- m-ZrO₂, C interstitial (Cᵢ), charge +1, spin 1/2, about C1 symmetry, nucleus: Zr with 7 O at 2.04 to 2.26 Å, 3.02 Å from the atom with the most spin: r2SCAN on HSE06 geometries (remark: this charge is never the stable one) ⁹¹Zr quadrupole coupling constant CQ -15.6 MHz, ∫(ρ↑ − ρ↓) dV over the atom's Voronoi cell 0.018 electrons